Calculated properties

Q: What does r²SCAN give for SiO2 (space group P3121) (α-quartz structure, in compression along [10-10], other stresses relaxed)?
A: The distance between the Si-O neighbours that the load stretches most (at 22% compressive strain) is 1.626 Å, the distance between the Si-O neighbours that the load stretches most (at 23% compressive strain) is 1.629 Å and the distance between the Si-O neighbours that the load stretches most (at 24% compressive strain) is 1.633 Å.